Computed values

Within GGA-PBE, B20 nickel monosilicide(0 0 1) (9.0 Å film) is found to have a mean distance to the closest neighbouring atom of 2.334 Å, a slab thickness d between the centres of the outermost atoms of 7.725 Å and a minimum interatomic distance of 2.282 Å.
Within GGA-PBE, tetragonal PdAuCu2Sn2(1 0 0) (I4mm, No. 107) (6.0 Å film) is found to have a mean distance to the closest neighbouring atom of 2.668 Å, a slab thickness d between the centres of the outermost atoms of 4.089 Å and a minimum interatomic distance of 2.586 Å.
Within LDA, the (111) surface of Nb (Im-3m) (5.6 Å film) is found to have a mean distance to the closest neighbouring atom of 2.603 Å, a slab thickness d between the centres of the outermost atoms of 4.110 Å and a minimum interatomic distance of 2.587 Å.
Within GGA-PBEsol, a slab model of the (110) surface of Rh (rhodium metal) (about 13 Å thick, with Ag for the outermost Rh) is found to have a mean distance to the closest neighbouring atom of 2.649 Å, a separation of the outermost nuclei along the surface normal of 12.31 Å and a nearest-neighbor distance between a substituted site and the rest of the film of 2.775 Å.